Within r2SCAN on r2SCAN+rVV10 geometries, Sc in place of Al paired with Sc in place of Al at the 180° domain wall on (11-20) in wurtzite AlN (the armchair inversion boundary, charge 0, defect at (0.333, 0.667, 0) and (-0.333, 0.333, -0.5) of the non-polar parent's cell, one defect per 107 Å² of wall, wall moving held flat) (remark: not checked against measurements) is found to have a largest overall uphill energy for the domain wall to get past the defect, easier of the two directions of 2.150 eV, an overall activation energy for the domain wall to cross the defect, harder direction of 2.168 eV and an E<sub>b</sub> of the pristine domain wall (same wall area) of 2.048 eV.